DFT results

When Cl replacing Se (Cl_Se) (site 4 of 10) in Nb3Se5 [P1, triclinic] (1 in 30) is calculated with PBEsol, the substitution energy E_sub is 0.45 eV. We ran SG4 on a neutral Rh monovacancy (V_Rh) (12-fold site) in PRh5Zr [P4/mmm, tetragonal] (28-atom cell, from the pure elements) and found that its defect formation enthalpy ΔHf is 2.43 eV. When a (10-10) film of Al3IrNb2 (about 9 Å thick (on the ordered crystal's own axes), with Ga for the outermost Al) is calculated with HSE06, the E_vac − EF is 3.91 eV. We ran MACE-MPA-0 (machine-learned potential) on MgScGa [P63/mmc] and found that its formation enthalpy is -0.39 eV/atom. We ran r²SCAN on IrO4W [I41md, tetragonal] and found that its calculated E_gap is 0.00 eV. We ran r²SCAN on AlCo2MnSc2 [C2/m, monoclinic] and found that its D(E) averaged from about 0.4 eV below to about 0.4 eV above EF is 0.766 states/eV per atom, its near-EF spin polarization is -24.27 % and its largest on-site spin moment is 2.747 μ_B. We ran r²SCAN on a neutral Cd antisite on the Te site (Cd_Te) in ordered Mg0.125Cd0.875Se0.75Te0.25 [C2, monoclinic] (32-atom cell) and found that its average outward relaxation of the first-neighbor shell around the defect is -0.113 Å and its maximum change in position of a host atom is 0.875 Å. We ran PBEsol on Ge replacing Te (Ge_Te) in Bi2O2Te [I4/mmm, tetragonal] (1 in 5) and found that its substitution energy E_sub is 2.26 eV. When BaCa2PSb [P4mm, tetragonal] is calculated with PBEsol, the bulk elastic modulus is 28 GPa. We ran WC on a (11-20) film of AlBaHSn (about 11 Å thick (on the ordered crystal's own axes), with I for the outermost H) and found that its valence band maximum below the vacuum level is 4.12 eV. We ran HSE06 on the (110) surface of Ru4Ir4Co [I4/mmm] (11.3 Å film) and found that its calculated E_gap is 0.00 eV. When a neutral Pt monovacancy (v_Pt) (site 1 of 4) in AuPt9V2 [P4/mmm, tetragonal] (24-atom cell, from the pure elements) is calculated with r²SCAN (remark: doubtful: it includes the strain energy of another functional's geometry), the defect formation enthalpy ΔHf is 0.87 eV. When Li replacing Cu (Li_Cu) (4-fold site) in AgAs4Cu3Sr2 [C222, orthorhombic] (1 in 9) is calculated with HISS, the D(E) averaged from about 0.4 eV below to about 0.4 eV above EF is 0.226 states/eV per atom. When the (010) surface of C4MoSi3 [Cm, monoclinic] (6.1 Å film) is calculated with r²SCAN, the E_vac − EF is 4.55 eV. We ran r²SCAN on the (110) surface of Au2RhSc3 [P4/mmm, tetragonal] (9.3 Å film) and found that its E_surf is 1.26 J/m². We ran optB86b-vdW on L21 HfPd2Sn and found that its calculated E_gap is 0.00 eV.